Computed values

Q: What does r²SCAN give for Ni4Al3Ge in R3?
A: The V/N is 12.1 Å3/atom.

Task: estimate the r²SCAN result for Y₃RhPt₂InGe₂ in Amm2, #38.
Answer: V/N 19.9 Å3/atom

Task: estimate the r2SCAN+rVV10 result for PbMgI₄ in C2/m, #12.
Answer: V/N 38.7 Å3/atom

Task: estimate the r²SCAN result for CaRhSb in Pnma, #62.
Answer: V/N 21.7 Å3/atom